[hybrid DFT (HSE06)] Hf5ZrO3 (#146): formation energy = -1.77 eV atom⁻¹
[hybrid DFT (HSE06)] Pd6PbSb (#123) (remark: doubtful: it includes the strain energy of another functional's geometry): formation energy = -0.53 eV atom⁻¹
[DFT (r2SCAN)] Nb3Cr2Mo4 (P-3m1): formation energy = 0.09 eV atom⁻¹
[MACE-MPA-0 (machine-learned potential)] LaPtAu2 (#15): formation energy = -0.81 eV atom⁻¹
[DFT-LDA] Ta3NbW2C3 (#156), P3m1 ordering, 12% unlike pairs (remark: doubtful: it includes the strain energy of another functional's geometry): formation energy = -0.42 eV atom⁻¹
[DFT (r2SCAN)] MgIrSn2 (#63): formation energy = -0.36 eV atom⁻¹
[MACE-MPA-0 (machine-learned potential)] TiSe (P63/mmc): formation energy = -1.09 eV atom⁻¹; vs observed: TiSe (phase not stated): formation enthalpy = -222 kJ/mol (298.15 K, provisional value, uncertainty 42 kJ/mol, phase homogeneity range uncertain, calorimetry)
[DFT (r2SCAN)] TaIr (#51): formation energy = -0.63 eV atom⁻¹
[DFT (r2SCAN)] Cu3AuS2 (R32): formation energy = -0.17 eV atom⁻¹
[hybrid DFT (HSE06)] Cd5SSeTe3 (Cm): formation energy = -0.63 eV atom⁻¹
[MS-B86bl] MgZrPdZn (#216): formation energy = -0.53 eV atom⁻¹
[DFT (PBEsol)] Cu7Co (I4/mmm): formation energy = 0.09 eV atom⁻¹
[DFT-LDA] Sc4SbTeSeS (#10) (remark: doubtful: it includes the strain energy of another functional's geometry): formation energy = -1.56 eV atom⁻¹
[DFT (r2SCAN)] AgCdInSe3 (#9): formation energy = -0.59 eV atom⁻¹
[DFT (PBEsol)] MnCoPtNi (#47): formation energy = -0.12 eV atom⁻¹
[DFT (PBEsol)] Ti4Cu3 (#139): formation energy = -0.12 eV atom⁻¹
[hybrid DFT (HSE06)] Fe2WCSn (P4/mmm): formation energy = 0.25 eV atom⁻¹
[DFT (PBEsol)] calcium pyroarsenate (#2): formation energy = -2.15 eV atom⁻¹
[hybrid DFT (HSE06)] CoPSe (P21/c): formation energy = -0.50 eV atom⁻¹
[r2SCAN-L] Ti2Co4IrPt (#123) (remark: doubtful: it includes the strain energy of another functional's geometry): formation energy = -0.42 eV atom⁻¹
[PET-OMAD-S (machine-learned potential)] Ti2InGa (P4/mmm): formation energy = -0.37 eV atom⁻¹
[hybrid DFT (HSE06)] Al2PAs (#164) (remark: doubtful: it includes the strain energy of another functional's geometry): formation energy = -0.37 eV atom⁻¹
[r2SCAN+rVV10] NbW2Mo4 (I4mm) (remark: doubtful: it includes the strain energy of another functional's geometry): formation energy = -0.03 eV atom⁻¹
[DFT (r2SCAN)] CoPt3Cu4 (#12): formation energy = -0.11 eV atom⁻¹